DFT-HSE06 predicts that monoclinic Cu2B2SSe3 (space group C2, no. 5) (C2 atomic arrangement with 42% mixed pairs) has a formation enthalpy of -0.3 eV/atom.
evGW@r2SCAN predicts that orthorhombic ScGaO3 (space group Pmn2_1, no. 31) has a theoretical lowest direct bandgap of 5.954 eV.
MACE-MPA-0 (machine-learned potential) predicts that tetragonal Nb5Cu2 (space group I4/mmm, no. 139) has a formation enthalpy of 0.0 eV/atom.
DFT (LDA) predicts that monoclinic Ca5P8 (space group C2/m, no. 12) ((001) biaxial strain, ε∥ = +2%, ε⊥ = 0) has an electron effective mass m* of 0.51 m₀.
vdW-DF predicts that tetragonal Bi3Se3O2 (space group I4/mmm, no. 139) has a theoretical lowest direct bandgap of 0.430 eV.
EAM (force field) gives CsCl-type NiTi (pressure: 16 GPa) a K0 of 186 GPa. When NiTi (B2, Pm-3m) at ambient pressure is measured, the bulk modulus is 140 GPa.
rVV10 gives BaSbTe2F (space group C2/m) a theoretical band gap of 0.4 eV.
EAM (force field) gives rhombohedral Ta3W4 (space group R3m, no. 160) a c44 of 104.4 GPa, a Poisson's ratio (Hill) of 0.308, a longitudinal wave velocity of the polycrystalline aggregate of 4.709 km/s, a polycrystalline transverse sound velocity of 2.481 km/s and a Debye temperature from elastic wave velocities of 323.4 K.
DFT-r2SCAN gives tetragonal Mo5Si3 (space group I4/mcm) (+1.5% uniaxial strain along [110]) an a-axis lattice constant of 9.703 Å, a cell length c of 4.877 Å, a density of 8.160 g/cm^3, an average nearest-neighbor distance of 2.515 Å, a shortest bond length from Mo to its first coordination sphere of 2.438 Å and a distance from molybdenum to the furthest atom in its first coordination sphere of 3.276 Å. In the lab, unstrained Mo5Si3 (D8m, I4/mcm) shows a = 9.59, c = 4.87 Å. In the lab, unstrained Mo5Si3 (tetragonal, I4/mcm) shows a density of 8.1 g/cm³.
MACE-MPA-0 (machine-learned potential) gives MnNiV2O7 (space group C2) (-1.5% uniaxial strain along [001]) (remark: not the ground state) an elastic strain energy of 0.929 meV per atom and a tension-positive uniaxial stress of -1.542 GPa.
DFT-r2SCAN predicts that cubic CrPt12 (space group Im-3, no. 204) (remark: not the ground state) has a density of states within about 0.4 eV of the Fermi energy of 1.321 states/eV per atom, a spin polarization near the Fermi level of 21.00 % and a maximum local spin moment of 2.817 Bohr magnetons.
r2SCAN+rVV10 predicts that monoclinic TaSn3S3Se5 (space group Pm, no. 6) has a formation enthalpy of -0.6 eV/atom.
DFT-HSE06 gives monoclinic CdGe2Br6 (space group C2/m, no. 12) a theoretical band gap of 3.3 eV.
rev-vdW-DF2 predicts that PdPtSn2S6 (space group Cm) has a mh* (harmonic average over directions) of 1.243 m₀.
rSCAN predicts that Ga2TeSe (space group P-6m2) (remark: doubtful: it includes the strain energy of another functional's geometry) has a formation enthalpy of -0.5 eV/atom.
MACE-MPA-0 (machine-learned potential) predicts that trigonal HfZrSnSe6 (space group P3m1, no. 156) (remark: doubtful: it relaxed to a cell whose proportions differ from the given one's by over 8%) has a volume of 26 A^3/atom.
DFT-r2SCAN gives tetragonal V8Pt (space group I4/mmm, no. 139) a c33 of 298.1 GPa, a c44 of 57.16 GPa, a Poisson's ratio (Hill) of 0.354, a longitudinal wave velocity of the polycrystalline aggregate of 6.039 km/s, a polycrystalline transverse sound velocity of 2.870 km/s and a Debye temperature from elastic wave velocities of 404.8 K.
DFT-HSE06 gives monoclinic Y2CuAgSe4 (space group C2/m, no. 12) (C2/m atomic arrangement with 0% mixed pairs) an energy difference ΔE with respect to the Pm ordered configuration of 4.071 meV per atom.
DFT-PBEsol gives tetragonal BeCdSi2As4 (space group I-4, no. 82) a K0 of 74 GPa.
PET-OMat-S (machine-learned potential) gives tetragonal Sr4Ir4Ga2SiGe (space group I4mm, no. 107) (remark: without LO-TO splitting) a highest phonon wavenumber at q = 0 (without LO–TO splitting) of 366 1/cm.
DFT-PBEsol predicts that triclinic SrAsP2 (space group P-1, no. 2) has a lowest zone-center optical phonon frequency (negative if imaginary) of 61.18 1/cm.
PET-OMat-S (machine-learned potential) gives monoclinic AgPb2As3 (space group Cc, no. 9) a formation enthalpy of 0.1 eV/atom.
DFT-r2SCAN predicts that tetragonal CaCu4As2 (space group P4_2/mnm, no. 136) (lattice fixed to that of CaCu4P2) has a density of states within about 0.4 eV of the Fermi energy of 0.194 states/eV per atom.
DFT-r2SCAN gives triclinic Ta2Nb2SiP7 (space group P1, no. 1) a density of 6.805 g/cm^3, an average nearest-neighbor distance of 2.481 Å, an a-axis lattice constant of 4.727 Å, a lattice constant b of 6.508 Å, a cell length c of 6.939 Å and an average distance from the Si site to its first coordination shell of 2.314 Å.